[PBE+D3(BJ)] WSSe, 2D sheet, 180°-twisted bilayer, S-on-W stacking (remark: doubtful): electron affinity = 3.29 eV
[HSE06@PBE] PbSe, 2D sheet, parallel-stacked bilayer, Pb on top of Se (remark: doubtful): electron affinity = 5.53 eV
[r2SCAN+D3(BJ)] Al2TeSe, 2D sheet, bilayer, 180° twist, Se above a hollow site (remark: doubtful): electron affinity = 3.62 eV
[hybrid DFT (HSE06)] MoTe2, 2D sheet, 2L, θ = 0°, Te-over-hollow registry (remark: doubtful): electron affinity = 3.67 eV
[LAK] WS2, 2D sheet, bilayer, one layer rotated by 180°, S directly above S: electron affinity = 3.84 eV
[HSEsol] Bi2Te3, 2D sheet, bilayer, one layer rotated by 180°, Te directly above Te: electron affinity = 4.35 eV
[DFT (r2SCAN)] WSeTe, 2D sheet, bilayer, 180° twist, Se above a hollow site (remark: doubtful): electron affinity = 3.20 eV
[HSEsol] BiSbTe3, sheet (remark: doubtful): electron affinity = 4.35 eV